formula, case, method, remark, 2D density of N(film)···Mo(electrode) close contacts [per nm²], min. contact length (film N to electrode Mo) [Å], average N(film)–Mo(electrode) contact distance [Å], 2D density of Al(film)···Mo(electrode) close contacts [per nm²], min. contact length (film Al to electrode Mo) [Å], average Al(film)–Mo(electrode) contact distance [Å]
(0001)-oriented wurtzite Al0.67Sc0.33N between shorted (110)-oriented molybdenum electrodes, "8 cation planes thick, ordered alloy with zigzag chains of the rarer cation, bcc Mo strained to fit the film, abrupt single-domain model, with 1/3 N added for each outermost cation at its top interface, polarized away from the top interface, at the interface that the polarization points toward", r2SCAN+rVV10, not checked against measurements; an electrode reconstructed, 1.2, 2.62, 2.62, 14.5, 2.76, 2.90